| Formula | Symmetry | Method | Shear modulus (Hill average) [GPa] | Young's modulus (Hill average) [GPa] | Energy of mixing from Sc2AlN3 and Y2AlN3 in the C2/m structure [meV/atom] | Poisson's ratio (Hill average) | Longitudinal speed of sound in a polycrystal [km/s] | Transverse speed of sound in a polycrystal [km/s] |
|---|---|---|---|---|---|---|---|---|
| YSc3Al2N6 | Cm | GGA-PBEsol | 135.0 | 332.6 | 27.50 | 0.232 | 9.136 | 5.397 |